First-principles data

- alpha-quartz silica, C_{O}-K_{i}, charge 0, C1 symmetry, local vibrational mode: the 2nd highest of 2, in a phonon gap: r²SCAN (remark: may lie within the host's longitudinal optical band) fraction of the mode's kinetic energy localized on the defect's C atom 0.67, greater of the fractional contributions to the mode kinetic energy from the 2 Si neighbours 1.84 Å away from the C of the defect 0.14, fraction of the mode's kinetic energy on a Si atom 1.82 Å from the defect's C atom 0.04, mode KE fraction on one Si at 1.84 Å from defect C (lower of 2 values) 0.04, angle between the c axis and the displacement of the defect C atom 49 deg
- H interstitial in amorphous In-Ga-O (In:Ga = 1:2), 180-atom sample no. 3: HISS (remark: a learned potential made the glass; the activation energy is too high, to judge by measurements) long-range diffusion barrier relative to the most stable site, q = +1 1.27 eV
- clean Si-Co-Si trilayer-terminated CoSi2(111), surface Co atom (bonded to 7 Si, and to S of the adsorbate; 0.7 Å below the adsorbate-free surface's top heavy atom) beside reacted COS (split into CO (on Co) and S (on Co and Si)), coverage 0.91 per nm²: RPBE ΔSCF on r2SCAN+rVV10 geometries (remark: its lab check passed, but had no case like this; its calibration, in a metal, may not carry over; other products may be lower) Co 2p3/2 core-level binding energy relative to E_F (calibrated against one experimental peak) 778.37 eV
- InGaZnO4 quenched into the amorphous state at 3 K ps⁻¹, Ga atom (bonded to 4 O; 3.44 Å from the defect) at an O vacancy holding one H (charge -1; as H on metal; the missing O was bonded to 2 In and 1 Zn; nearest metals In at 1.8 Å, In at 1.8 Å, Zn at 2.0 Å, Ga at 3.0 Å and Ga at 3.4 Å): HSE06 on r2SCAN geometries (remark: such values missed their lab check; a learned potential made the glass; metals trap two of the electrons, and in HSE06 such forms are almost never as stable as charge +1) ⁷¹Ga NMR quadrupolar coupling parameter C_Q -20.0 MHz